Calculated properties

Crystal, Case, Method, Remark, ⁷¹Ga quadrupolar coupling constant C_Q [MHz]
amorphous InGaZnO₄, "Ga atom (bonded to 4 O; 3.79 Å from the defect) at an O vacancy holding one H (charge -1; as H on metal; the missing O was bonded to 1 In, 1 Ga and 1 Zn; nearest metals Ga at 1.4 Å, In at 1.7 Å, Zn at 2.2 Å, Zn at 3.3 Å and In at 3.5 Å)", HSE06 on r2SCAN geometries, "such values missed their lab check; a learned potential made the glass; metals trap two of the electrons, and in HSE06 such forms are almost never as stable as charge +1", -9.7